{"compound": "Cd₄ZnHgTe₆", "space_group": "P1, triclinic", "method": "hybrid DFT (HSE06)", "alloy formation enthalpy from the Cc parent compounds Cd₂HgTe₃ and Cd₂ZnTe₃ [meV atom⁻¹]": 1.979}